Calculated properties

ZrHfO₄ (space group Pc), F_O-F_O associate, polar orthorhombic phase, Hf and Zr in alternate (001) planes, charge -1, spin 1/2, on the O site with 1 Hf and 2 Zr at a mean 2.11 Å and the O site with 1 Hf and 2 Zr at a mean 2.11 Å, about C1 symmetry, nucleus: Zr with 5 O at 2.17 to 2.80 Å and 2 F at 2.20 to 2.32 Å, with the most spin | HSE (remark: hardly checked against measurements for such a metal; this charge is never the stable one; much of the isotropic part may be the PAW potential's error; the isotropic part is numerically unsure by about 3 MHz; the orbital term is left out, and may be large; the isotropic part lacks core polarization) | isotropic ⁹¹Zr hyperfine coupling a: 5.17 MHz
monoclinic ZrO₂, Fᵢ-Nb_Zr associate, charge +1, spin 1/2, about C1 symmetry, nucleus: Zr with 7 O at 2.07 to 2.29 Å and 1 F at 2.25 Å, 2.22 Å from the atom with the most spin | r2SCAN on HSE06 geometries (remark: a lower, rearranged state exists; the isotropic part is numerically unsure by about 3 MHz; the isotropic part lacks core polarization; in a test radical the isotropic part was over 25% off the all-electron value) | isotropic ⁹¹Zr hyperfine coupling a: 3.33 MHz